gaseous ScI2, name: scandium diiodide | binary-encounter-Bethe (BEB) theory on Hartree-Fock orbitals with an ωB97M-V threshold (remark: not checked against measurements; its ionization threshold is unsure) | total electron-impact ionization cross section at 50 eV 14.8 Å² | total electron-impact ionization cross section at 70 eV 14.5 Å² | total electron-impact ionization cross section at 100 eV 13.2 Å² | total electron-impact ionization cross section at 200 eV 9.65 Å² | total electron-impact ionization cross section at 500 eV 5.35 Å² | total electron-impact ionization cross section at 1000 eV 3.17 Å²
gaseous Pt(CO)2(py), name: dicarbonyl(pyridine)platinum | binary-encounter-Bethe (BEB) theory on Hartree-Fock orbitals with an ωB97M-V threshold (remark: not checked against measurements) | total electron-impact ionization cross section at 50 eV 21.7 Å² | total electron-impact ionization cross section at 70 eV 23.4 Å² | total electron-impact ionization cross section at 100 eV 23.3 Å² | total electron-impact ionization cross section at 200 eV 19.1 Å² | total electron-impact ionization cross section at 500 eV 11.6 Å² | total electron-impact ionization cross section at 1000 eV 7.10 Å²
gaseous Ti(OiPr)3, name: triisopropoxotitanium | binary-encounter-Bethe (BEB) theory on G0W0 levels//ωB97X-D3(BJ) (remark: not checked against measurements) | total electron-impact ionization cross section at 50 eV 33.6 Å² | total electron-impact ionization cross section at 70 eV 36.0 Å² | total electron-impact ionization cross section at 100 eV 35.4 Å² | total electron-impact ionization cross section at 200 eV 28.5 Å² | total electron-impact ionization cross section at 500 eV 17.0 Å² | total electron-impact ionization cross section at 1000 eV 10.3 Å²
gaseous ScBr, name: scandium monobromide | binary-encounter-Bethe (BEB) theory on G0W0 levels//ωB97X-D3(BJ) (remark: not checked against measurements; a ground state's spin is unsure) | total electron-impact ionization cross section at 50 eV 9.88 Å² | total electron-impact ionization cross section at 70 eV 9.69 Å² | total electron-impact ionization cross section at 100 eV 8.92 Å² | total electron-impact ionization cross section at 200 eV 6.63 Å² | total electron-impact ionization cross section at 500 eV 3.73 Å² | total electron-impact ionization cross section at 1000 eV 2.23 Å²